At the r²SCAN+rVV10 level, a shorted capacitor of tetragonal (P4mm) PbZr0.5Ti0.5O3 (001) between Ni-ended NiAl(001) electrodes (16 cation planes thick, ending in (Zr,Ti)O2 below and PbO above, ordered alloy, CsCl-type NiAl strained to fit the film, abrupt single-domain model, polarized toward the top interface, planes counted from the interface that the polarization points away from) (remark: not checked against measurements) shows a polar cation–anion off-centring along the film normal in cation layer 13 of 0.34 Å, a polar cation–anion off-centring along the film normal in cation layer 14 of 0.43 Å, a polar cation–anion off-centring along the film normal in cation layer 15 of 0.36 Å and a polar cation–anion off-centring along the film normal in cation layer 16 of 0.31 Å.

At the r²SCAN+rVV10 level, a shorted MIM structure with ruthenium-terminated RuAl(001) plates and a (001)-oriented P4mm KNbO₃ insulator (16 cation planes thick, ending in NbO2 below and KO above, CsCl-type RuAl strained to fit the film, abrupt single-domain model, polarized away from the top interface, planes counted from the interface that the polarization points away from) (remark: not checked against measurements; the electrode is strained by up to 5.8%) shows a polar cation–anion off-centring along the film normal in cation layer 13 of 0.08 Å, a polar cation–anion off-centring along the film normal in cation layer 14 of 0.12 Å, a polar cation–anion off-centring along the film normal in cation layer 15 of 0.06 Å and a polar cation–anion off-centring along the film normal in cation layer 16 of 0.15 Å.